Relaxed structures from a DFT study of Sn on Al's site at the threading edge (a-type) dislocation in AlN (P63mc)

They can include metastable forms and reference structures, such as a clean host or a free molecule. Learned potentials proposed many of the starting structures, and made any amorphous part.

The defect in the dipole's cell (Al339N340Sn, charge -1), relaxed in r2SCAN:
680
Lattice="26.4386 0 -0.0002 1.6211 26.9622 -0.0001 0 0 9.9566" pbc="T T T"
Al 18.09 19.379 0.01
Al 19.902 22.084 0.044
N 8.995 9.064 1.824
N 22.225 16.189 1.842
N 25.111 16.38 1.848
N 23.595 18.951 1.803
N 20.976 19.125 1.816
N 20.016 21.985 1.833
N 22.167 0.146 1.896
N 18.894 0.198 1.9
N 25.472 0.25 1.894
N 2.359 0.422 1.894
N 15.563 0.395 1.899
N 5.678 0.598 1.897
N 12.25 0.585 1.9
N 8.965 0.676 1.9
N 20.555 2.822 1.895
N 23.787 2.825 1.894
N 0.622 2.927 1.895
N 17.307 2.912 1.899
N 3.939 3.099 1.897
N 14 3.098 1.901
N 7.298 3.308 1.901
N 10.647 3.313 1.903
N 19 5.525 1.895
N 22.178 5.478 1.892
N 25.364 5.514 1.893
N 2.15 5.636 1.897
N 15.793 5.651 1.901
N 5.445 5.854 1.906
N 12.506 5.876 1.909
N 8.983 6.254 1.934
N 20.661 8.191 1.885
N 23.724 8.178 1.884
N 17.621 8.297 1.887
N 26.779 8.263 1.884
N 3.343 8.448 1.881
N 14.637 8.486 1.884
N 6.223 8.737 1.859
N 11.769 8.767 1.86
N 22.202 10.88 1.875
N 25.19 10.923 1.874
N 19.223 10.967 1.879
N 1.7 11.103 1.876
N 16.289 11.164 1.882
N 4.603 11.357 1.873
N 13.387 11.395 1.876
N 7.496 11.615 1.86
N 10.491 11.628 1.861
N 20.734 13.615 1.868
N 23.692 13.573 1.861
N 17.83 13.848 1.88
N 26.612 13.755 1.868
N 3.077 14.008 1.875
N 14.916 14.061 1.881
N 6.001 14.228 1.872
N 8.994 14.309 1.872
N 11.988 14.25 1.875
N 19.363 16.52 1.876
N 1.553 16.666 1.871
N 16.445 16.737 1.883
N 4.491 16.87 1.875
N 13.498 16.904 1.881
N 7.484 16.979 1.877
N 10.501 16.989 1.879
N 26.383 19.309 1.86
N 18.061 19.398 1.887
N 2.896 19.505 1.873
N 5.922 19.628 1.879
N 15.08 19.556 1.884
N 8.984 19.679 1.883
N 12.046 19.654 1.884
N 24.128 21.848 1.851
N 27.418 22.047 1.871
N 16.868 22.143 1.889
N 4.197 22.213 1.884
N 7.38 22.314 1.888
N 10.545 22.337 1.89
N 13.703 22.279 1.891
N 22.139 24.411 1.906
N 25.517 24.527 1.891
N 2.418 24.719 1.89
N 18.728 24.669 1.899
N 15.433 24.846 1.896
N 5.707 24.883 1.892
N 8.956 24.976 1.894
N 12.186 24.964 1.896
Al 22.223 17.917 2.428
Al 18.918 2.004 2.476
Al 22.167 1.954 2.473
Al 25.441 2.045 2.474
Al 2.312 2.211 2.475
Al 15.619 2.185 2.478
Al 5.648 2.397 2.476
Al 12.293 2.387 2.478
Al 8.973 2.487 2.477
Al 20.579 4.619 2.478
Al 23.775 4.622 2.477
Al 0.561 4.719 2.478
Al 17.372 4.709 2.48
Al 3.835 4.884 2.481
Al 14.11 4.886 2.483
Al 7.193 5.095 2.503
Al 10.754 5.104 2.502
Al 19.107 7.321 2.482
Al 22.188 7.274 2.48
Al 25.278 7.309 2.481
Al 1.91 7.426 2.484
Al 16.057 7.445 2.486
Al 4.913 7.618 2.486
Al 13.072 7.64 2.488
Al 7.746 7.925 2.492
Al 10.257 7.945 2.497
Al 20.689 9.983 2.48
Al 23.708 9.968 2.478
Al 17.698 10.095 2.483
Al 26.715 10.056 2.479
Al 3.234 10.246 2.479
Al 14.759 10.288 2.482
Al 6.135 10.514 2.476
Al 11.862 10.542 2.478
Al 8.997 10.762 2.476
Al 22.203 12.66 2.474
Al 25.195 12.705 2.474
Al 19.224 12.755 2.48
Al 1.694 12.898 2.475
Al 16.31 12.968 2.48
Al 4.602 13.146 2.476
Al 13.398 13.185 2.48
Al 7.516 13.366 2.48
Al 10.479 13.378 2.481
Al 23.712 15.335 2.467
Al 20.714 15.385 2.476
Al 26.623 15.542 2.469
Al 17.842 15.653 2.479
Al 3.079 15.803 2.474
Al 14.926 15.858 2.481
Al 6.013 16.003 2.479
Al 11.981 16.026 2.482
Al 8.996 16.08 2.481
Al 25.071 18.151 2.464
Al 19.456 18.336 2.485
Al 1.479 18.462 2.469
Al 16.528 18.537 2.484
Al 4.44 18.656 2.475
Al 13.541 18.692 2.481
Al 7.465 18.76 2.477
Al 10.51 18.771 2.479
Al 25.894 21.049 2.451
Al 18.435 21.172 2.481
Al 2.642 21.279 2.46
Al 15.254 21.341 2.476
Al 5.816 21.41 2.47
Al 12.111 21.44 2.476
Al 8.969 21.464 2.474
Al 23.876 23.621 2.462
Al 20.352 23.68 2.479
Al 27.242 23.821 2.462
Al 17.038 23.924 2.473
Al 4.101 23.995 2.468
Al 7.351 24.101 2.472
Al 10.568 24.127 2.474
Al 13.785 24.067 2.474
Al 22.141 26.244 2.472
Al 25.461 26.326 2.467
Al 18.807 26.446 2.479
Al 2.353 26.505 2.469
Al 15.493 26.637 2.475
Al 5.672 26.674 2.472
Al 8.956 26.773 2.474
Al 12.213 26.761 2.475
Sn 22.505 20.629 2.76
N 7.714 7.839 4.345
N 10.287 7.85 4.347
N 8.998 10.731 4.333
N 23.711 15.329 4.34
N 22.23 17.983 4.304
N 25.114 18.106 4.33
N 18.916 2.026 4.387
N 22.17 1.974 4.385
N 25.443 2.07 4.383
N 2.315 2.243 4.385
N 15.615 2.214 4.389
N 5.653 2.427 4.391
N 12.287 2.416 4.393
N 8.973 2.512 4.392
N 20.581 4.632 4.382
N 23.776 4.636 4.381
N 0.559 4.737 4.382
N 17.375 4.724 4.385
N 3.832 4.907 4.387
N 14.114 4.906 4.39
N 7.211 5.13 4.395
N 10.739 5.135 4.397
N 19.112 7.318 4.375
N 22.189 7.274 4.374
N 25.274 7.309 4.372
N 1.897 7.42 4.371
N 16.072 7.434 4.374
N 4.883 7.595 4.365
N 13.104 7.613 4.368
N 20.687 9.973 4.368
N 23.709 9.96 4.366
N 26.72 10.043 4.367
N 17.694 10.078 4.371
N 3.241 10.224 4.367
N 14.754 10.264 4.371
N 6.141 10.485 4.357
N 11.858 10.511 4.359
N 22.201 12.648 4.359
N 19.215 12.738 4.366
N 25.204 12.69 4.359
N 1.713 12.872 4.363
N 16.294 12.939 4.371
N 4.62 13.122 4.364
N 13.383 13.16 4.368
N 7.526 13.345 4.355
N 10.472 13.357 4.356
N 20.715 15.378 4.352
N 26.645 15.511 4.354
N 17.821 15.615 4.37
N 3.098 15.779 4.363
N 14.91 15.833 4.372
N 6.025 15.986 4.363
N 11.971 16.009 4.367
N 8.996 16.066 4.364
N 19.412 18.267 4.373
N 1.501 18.438 4.358
N 16.51 18.513 4.375
N 4.451 18.644 4.367
N 13.531 18.68 4.375
N 7.468 18.754 4.37
N 10.507 18.765 4.372
N 26.001 21.072 4.366
N 18.353 21.175 4.384
N 2.671 21.287 4.376
N 15.234 21.344 4.384
N 5.823 21.418 4.377
N 12.105 21.445 4.38
N 8.969 21.471 4.378
N 23.876 23.565 4.387
N 20.35 23.747 4.39
N 27.254 23.855 4.38
N 4.106 24.021 4.381
N 17.028 23.956 4.389
N 7.353 24.121 4.382
N 10.567 24.143 4.383
N 13.779 24.087 4.386
N 22.147 26.261 4.391
N 25.46 26.342 4.384
N 2.359 26.542 4.382
N 18.803 26.48 4.39
N 5.677 26.705 4.385
N 15.485 26.669 4.389
N 8.958 26.797 4.387
N 12.209 26.786 4.388
N 21.392 20.824 4.515
Al 5.433 5.862 4.942
Al 12.524 5.881 4.943
Al 8.99 6.309 4.864
Al 8.996 9.005 4.946
Al 22.228 16.253 4.94
Al 23.628 19.02 4.925
Al 24.227 21.701 4.944
Al 18.891 0.209 4.96
Al 22.164 0.158 4.958
Al 25.469 0.269 4.959
Al 15.567 0.412 4.965
Al 2.36 0.452 4.962
Al 5.681 0.622 4.962
Al 12.252 0.604 4.963
Al 8.968 0.693 4.962
Al 20.555 2.834 4.962
Al 23.787 2.841 4.961
Al 0.62 2.95 4.961
Al 17.308 2.928 4.962
Al 3.938 3.125 4.96
Al 14.003 3.117 4.962
Al 7.3 3.335 4.955
Al 10.649 3.335 4.956
Al 19.006 5.532 4.963
Al 22.178 5.487 4.963
Al 25.359 5.525 4.961
Al 2.14 5.648 4.958
Al 15.806 5.658 4.959
Al 20.662 8.19 4.967
Al 23.723 8.179 4.966
Al 17.625 8.29 4.968
Al 26.775 8.26 4.966
Al 3.337 8.435 4.966
Al 14.645 8.468 4.969
Al 6.227 8.704 4.958
Al 11.766 8.73 4.96
Al 22.201 10.877 4.967
Al 25.194 10.918 4.966
Al 19.219 10.96 4.969
Al 1.709 11.087 4.966
Al 16.281 11.145 4.969
Al 4.616 11.335 4.965
Al 13.377 11.372 4.968
Al 7.509 11.587 4.964
Al 10.482 11.599 4.965
Al 20.732 13.619 4.967
Al 23.691 13.577 4.962
Al 26.626 13.738 4.963
Al 17.817 13.827 4.969
Al 3.092 13.987 4.963
Al 14.905 14.041 4.969
Al 6.015 14.208 4.966
Al 11.978 14.231 4.969
Al 8.996 14.294 4.967
Al 25.12 16.365 4.959
Al 19.348 16.495 4.972
Al 1.562 16.645 4.959
Al 16.441 16.72 4.971
Al 4.499 16.854 4.966
Al 13.493 16.89 4.972
Al 7.488 16.969 4.968
Al 10.5 16.98 4.97
Al 20.931 19.125 5.034
Al 26.383 19.29 4.951
Al 18.068 19.391 4.969
Al 2.894 19.495 4.966
Al 15.085 19.549 4.974
Al 5.921 19.624 4.968
Al 8.984 19.677 4.97
Al 12.048 19.65 4.972
Al 20.052 21.938 5.031
Al 27.46 22.067 4.968
Al 4.205 22.227 4.965
Al 16.87 22.153 4.973
Al 7.383 22.324 4.966
Al 10.547 22.345 4.968
Al 13.706 22.286 4.97
Al 22.115 24.402 4.955
Al 25.508 24.525 4.955
Al 2.418 24.75 4.961
Al 18.743 24.668 4.969
Al 5.708 24.906 4.963
Al 15.44 24.863 4.967
Al 8.959 24.992 4.965
Al 12.189 24.978 4.966
N 6.223 8.737 6.837
N 11.769 8.768 6.838
N 8.995 9.064 6.802
N 7.496 11.615 6.839
N 10.49 11.628 6.839
N 20.735 13.618 6.844
N 23.691 13.575 6.837
N 26.612 13.757 6.849
N 22.226 16.2 6.798
N 25.107 16.384 6.834
N 1.552 16.667 6.849
N 23.581 18.983 6.791
N 26.381 19.311 6.836
N 22.166 0.144 6.874
N 18.895 0.199 6.877
N 25.468 0.244 6.873
N 2.358 0.421 6.873
N 15.561 0.398 6.878
N 5.678 0.597 6.876
N 12.249 0.586 6.879
N 8.965 0.676 6.879
N 20.556 2.822 6.873
N 23.787 2.824 6.872
N 0.621 2.926 6.874
N 17.307 2.913 6.877
N 3.938 3.098 6.876
N 13.999 3.099 6.879
N 7.298 3.308 6.88
N 10.647 3.313 6.881
N 19.001 5.525 6.873
N 22.178 5.479 6.87
N 25.364 5.514 6.871
N 2.15 5.636 6.876
N 15.793 5.652 6.879
N 5.445 5.854 6.884
N 12.506 5.877 6.888
N 8.983 6.254 6.913
N 20.661 8.192 6.863
N 23.724 8.178 6.862
N 17.621 8.298 6.865
N 26.779 8.263 6.862
N 3.343 8.448 6.859
N 14.637 8.486 6.863
N 22.202 10.881 6.853
N 25.19 10.924 6.852
N 19.223 10.968 6.857
N 1.699 11.103 6.855
N 16.289 11.165 6.861
N 4.603 11.357 6.851
N 13.387 11.395 6.854
N 17.831 13.85 6.861
N 3.076 14.009 6.853
N 14.917 14.061 6.859
N 6.001 14.228 6.85
N 8.994 14.309 6.85
N 11.988 14.25 6.853
N 19.365 16.525 6.862
N 16.446 16.737 6.861
N 4.49 16.87 6.853
N 13.498 16.904 6.859
N 7.484 16.979 6.855
N 10.501 16.989 6.857
N 21.001 19.163 6.912
N 18.063 19.397 6.856
N 2.894 19.504 6.853
N 5.921 19.627 6.859
N 15.079 19.555 6.864
N 8.983 19.679 6.861
N 12.045 19.654 6.863
N 24.078 21.767 6.863
N 19.997 21.989 6.887
N 27.411 22.041 6.874
N 16.854 22.146 6.876
N 4.195 22.212 6.867
N 7.379 22.313 6.867
N 10.543 22.337 6.869
N 13.698 22.279 6.871
N 22.129 24.408 6.877
N 25.505 24.508 6.871
N 2.415 24.717 6.87
N 18.723 24.678 6.879
N 15.432 24.848 6.877
N 5.706 24.883 6.871
N 8.955 24.976 6.873
N 12.185 24.964 6.875
Al 23.704 15.337 7.44
Al 20.722 15.389 7.447
Al 26.621 15.545 7.449
Al 22.231 17.912 7.427
Al 25.058 18.163 7.424
Al 1.472 18.463 7.447
Al 22.572 20.495 7.363
Al 25.851 21.044 7.431
Al 18.431 21.18 7.421
Al 2.636 21.276 7.446
Al 23.843 23.575 7.415
Al 20.345 23.68 7.427
Al 27.233 23.819 7.442
Al 17.041 23.926 7.443
Al 4.098 23.994 7.447
Al 22.14 26.24 7.441
Al 25.453 26.314 7.443
Al 2.351 26.503 7.449
Al 18.806 26.451 7.447
Al 18.918 2.005 7.452
Al 22.167 1.953 7.45
Al 25.439 2.042 7.451
Al 2.311 2.21 7.454
Al 15.618 2.187 7.455
Al 5.647 2.397 7.455
Al 12.293 2.388 7.456
Al 8.973 2.487 7.456
Al 20.579 4.619 7.455
Al 23.775 4.622 7.455
Al 0.561 4.718 7.456
Al 17.372 4.71 7.457
Al 3.835 4.884 7.46
Al 14.11 4.887 7.461
Al 7.192 5.095 7.481
Al 10.754 5.104 7.48
Al 19.107 7.322 7.46
Al 22.188 7.274 7.458
Al 25.278 7.309 7.459
Al 1.91 7.426 7.462
Al 16.057 7.446 7.464
Al 4.913 7.618 7.465
Al 13.072 7.641 7.466
Al 7.746 7.925 7.47
Al 10.257 7.945 7.475
Al 20.689 9.984 7.458
Al 23.708 9.969 7.456
Al 17.699 10.096 7.461
Al 26.715 10.056 7.457
Al 3.234 10.246 7.458
Al 14.759 10.288 7.46
Al 6.135 10.514 7.454
Al 11.862 10.542 7.457
Al 8.997 10.762 7.454
Al 22.202 12.661 7.451
Al 25.194 12.706 7.451
Al 19.226 12.757 7.457
Al 1.694 12.899 7.454
Al 16.311 12.969 7.459
Al 4.602 13.146 7.454
Al 13.398 13.185 7.458
Al 7.516 13.366 7.458
Al 10.479 13.378 7.459
Al 17.844 15.656 7.46
Al 3.078 15.804 7.452
Al 14.927 15.858 7.459
Al 6.013 16.003 7.457
Al 11.981 16.026 7.46
Al 8.995 16.08 7.459
Al 19.463 18.347 7.462
Al 16.534 18.539 7.457
Al 4.437 18.655 7.453
Al 13.541 18.691 7.458
Al 7.464 18.76 7.456
Al 10.51 18.771 7.457
Al 15.249 21.341 7.45
Al 5.814 21.409 7.45
Al 12.109 21.44 7.454
Al 8.968 21.464 7.453
Al 7.35 24.101 7.451
Al 10.568 24.127 7.453
Al 13.785 24.068 7.452
Al 15.492 26.639 7.452
Al 5.671 26.674 7.451
Al 8.956 26.773 7.452
Al 12.212 26.762 7.453
N 1.898 7.42 9.349
N 4.883 7.595 9.343
N 13.104 7.614 9.346
N 7.714 7.839 9.324
N 10.287 7.85 9.325
N 20.686 9.97 9.346
N 23.71 9.957 9.344
N 26.722 10.041 9.344
N 17.692 10.076 9.349
N 3.241 10.226 9.345
N 14.754 10.265 9.349
N 6.141 10.486 9.336
N 11.858 10.511 9.337
N 8.998 10.732 9.311
N 22.201 12.64 9.337
N 19.209 12.729 9.342
N 25.209 12.683 9.336
N 1.711 12.877 9.342
N 16.296 12.944 9.35
N 4.618 13.124 9.342
N 13.384 13.161 9.346
N 7.525 13.345 9.333
N 10.472 13.357 9.335
N 20.703 15.349 9.327
N 23.717 15.301 9.316
N 26.636 15.522 9.332
N 17.831 15.629 9.349
N 3.092 15.783 9.342
N 14.914 15.836 9.35
N 6.022 15.987 9.342
N 11.972 16.009 9.346
N 8.996 16.067 9.343
N 22.232 17.85 9.282
N 25.062 18.134 9.297
N 19.452 18.308 9.345
N 1.47 18.445 9.338
N 4.437 18.646 9.346
N 7.463 18.755 9.349
N 22.608 20.563 9.315
N 23.842 23.618 9.349
N 18.915 2.033 9.365
N 22.17 1.979 9.363
N 25.443 2.07 9.361
N 2.314 2.241 9.363
N 15.614 2.218 9.367
N 5.652 2.426 9.369
N 12.287 2.415 9.371
N 8.973 2.511 9.371
N 20.581 4.634 9.36
N 23.777 4.637 9.359
N 0.559 4.737 9.36
N 17.374 4.726 9.363
N 3.832 4.906 9.365
N 14.113 4.907 9.368
N 7.211 5.13 9.373
N 10.738 5.135 9.376
N 19.111 7.318 9.353
N 22.189 7.274 9.352
N 25.275 7.309 9.351
N 16.071 7.435 9.352
N 16.53 18.518 9.354
N 13.537 18.68 9.353
N 10.507 18.765 9.351
N 25.831 21.057 9.357
N 18.4 21.161 9.352
N 2.625 21.283 9.357
N 15.248 21.341 9.361
N 5.81 21.417 9.357
N 12.109 21.444 9.359
N 8.966 21.47 9.357
N 20.366 23.765 9.357
N 27.229 23.848 9.357
N 4.097 24.017 9.359
N 17.038 23.951 9.367
N 7.35 24.12 9.36
N 10.567 24.142 9.362
N 13.782 24.085 9.364
N 22.14 26.279 9.367
N 25.458 26.349 9.36
N 2.355 26.536 9.361
N 18.804 26.493 9.365
N 5.675 26.702 9.363
N 15.487 26.668 9.367
N 8.957 26.796 9.365
N 12.21 26.784 9.366
Al 8.99 6.309 9.842
Al 18.891 0.223 9.939
Al 22.164 0.167 9.935
Al 25.467 0.271 9.936
Al 2.358 0.449 9.94
Al 15.564 0.42 9.944
Al 5.68 0.62 9.94
Al 12.252 0.604 9.942
Al 8.967 0.692 9.94
Al 20.555 2.838 9.94
Al 23.788 2.843 9.939
Al 0.62 2.95 9.939
Al 17.307 2.932 9.941
Al 3.937 3.124 9.938
Al 14.002 3.119 9.94
Al 7.299 3.334 9.933
Al 10.649 3.335 9.934
Al 19.005 5.532 9.941
Al 22.178 5.487 9.941
Al 25.36 5.525 9.94
Al 2.14 5.648 9.936
Al 15.805 5.659 9.938
Al 5.433 5.862 9.92
Al 12.523 5.882 9.921
Al 20.662 8.188 9.945
Al 23.723 8.177 9.944
Al 17.624 8.289 9.946
Al 26.776 8.259 9.944
Al 3.337 8.436 9.945
Al 14.645 8.47 9.947
Al 6.227 8.704 9.936
Al 11.766 8.73 9.938
Al 8.996 9.005 9.924
Al 22.201 10.871 9.946
Al 25.196 10.914 9.945
Al 19.216 10.955 9.948
Al 1.708 11.089 9.944
Al 16.282 11.147 9.947
Al 4.615 11.336 9.943
Al 13.377 11.373 9.946
Al 7.509 11.587 9.942
Al 10.481 11.599 9.944
Al 20.725 13.6 9.946
Al 23.697 13.559 9.942
Al 26.622 13.744 9.94
Al 17.821 13.833 9.945
Al 3.091 13.99 9.942
Al 14.905 14.042 9.948
Al 6.015 14.209 9.945
Al 11.978 14.232 9.948
Al 8.995 14.295 9.945
Al 22.223 16.174 9.94
Al 25.103 16.375 9.929
Al 19.368 16.506 9.944
Al 1.555 16.649 9.939
Al 4.495 16.855 9.945
Al 7.486 16.969 9.947
Al 10.5 16.98 9.948
Al 23.54 18.96 9.905
Al 21.045 19.09 9.924
Al 26.339 19.288 9.936
Al 2.873 19.493 9.944
Al 5.913 19.624 9.947
Al 12.051 19.649 9.95
Al 8.983 19.677 9.948
Al 24.018 21.782 9.893
Al 27.381 22.052 9.927
Al 4.182 22.222 9.941
Al 7.376 22.322 9.944
Al 10.548 22.344 9.946
Al 13.71 22.284 9.948
Al 22.128 24.442 9.936
Al 25.494 24.534 9.927
Al 2.407 24.74 9.938
Al 18.727 24.704 9.95
Al 5.704 24.903 9.941
Al 15.44 24.863 9.945
Al 8.958 24.991 9.943
Al 12.19 24.977 9.944
Al 16.444 16.722 9.951
Al 13.494 16.89 9.95
Al 15.093 19.545 9.953
Al 16.87 22.152 9.952
